First-principles data

Calculations on the etch step CH2F2(g) → CH2 (on 2 O) + 2 F (each on 1 Ti), with the surface's Ti-O and Ti-O parted (CH2F2 breaking its C-F bond) on bare anatase TiO2(001) (1.28 nm² cell) with r2SCAN+rVV10 (remark: the surface is metastable, as it has a lower form) yield a Bader charge of the reacting Ti atom at the transition state of 2.31 e, a Bader charge of the reacting O atom at the transition state of -0.95 e, a Bader charge of the reacting C atom at the transition state of 0.89 e and a Bader charge of the reacting F atom at the transition state of -0.63 e.